First-principles data

NaAg2TiF7 (Cm) / r2SCAN / static permittivity: 11.1